crystal, space group, functional, volume [Å³/atom]
VCrB2, P21/m, r2SCAN, 9
Rh3V2O10, P42/mnm, r2SCAN, 10
InGaSe, P-3m1, r²SCAN+rVV10, 25
LiCa6Ni3O12, R-3, r2SCAN, 11